DFT results

Within DFT (r2SCAN), an O atom (neighbours Ga at 1.84 Å (which has 4 O), Ga at 1.89 Å (4 O), Ga at 2.15 Å (3 O); 3.27 Å from the defect) at an O vacancy holding one H (charge -1; as H on metal; the missing O was bonded to 1 In and 2 Ga; nearest metals In at 1.7 Å, Ga at 1.9 Å, Ga at 1.9 Å, Ga at 3.2 Å and Ga at 3.6 Å) in amorphous In-Ga-Zn oxide (In:Ga:Zn = 1:4:1) (remark: such values missed their lab check; a learned potential made the glass; metals trap two of the electrons, and in HSE06 such forms are almost never as stable as charge +1) is found to have a ¹⁷O quadrupolar coupling constant C_Q of 4.99 MHz and an asymmetry parameter η of the electric field gradient tensor of 0.65.
Within DFT (r2SCAN), an O atom (bonded to 1 In and 2 Ga; 2.80 Å from the defect) at an O vacancy holding one H (charge +1; as H on metal; the missing O was bonded to 3 Ga; nearest metals Ga at 1.9 Å, Ga at 2.1 Å, Ga at 2.4 Å, Ga at 3.4 Å and Ga at 3.6 Å) in amorphous In-Ga-O with In:Ga = 1:5 (remark: such values missed their lab check; a learned potential made the glass; includes a lasting rearrangement of the glass) is found to have a ¹⁷O quadrupolar coupling constant C_Q of 4.59 MHz and an asymmetry parameter η of the electric field gradient tensor of 0.43.
Within LAK on r2SCAN geometries, an O atom (bonded to 1 In and 2 Zn; 2.51 Å from the defect) at interstitial H (charge -1; as H on metal; nearest metals Zn at 1.8 Å, In at 1.8 Å, Zn at 3.2 Å, Ga at 3.4 Å and Ga at 3.7 Å) in amorphous multicomponent oxide with In, Ga and Zn cations in a mole ratio of 4:1:1 (remark: such values missed their lab check; a learned potential made the glass; usually not the lowest form at this charge; includes a lasting rearrangement of the glass) is found to have a ¹⁷O quadrupolar coupling constant C_Q of 4.48 MHz.
Within DFT (r2SCAN), an O atom (bonded to 1 In, 1 Ga and 1 Zn at 1.82 to 2.11 Å) in amorphous multicomponent oxide with In, Ga and Zn cations in a mole ratio of 1:1:2 (sample 7, generated by quenching, no defect introduced) (remark: such values missed their lab check; a learned potential made the glass) is found to have a ¹⁷O quadrupolar coupling constant C_Q of 4.75 MHz and an asymmetry parameter η of the electric field gradient tensor of 0.06.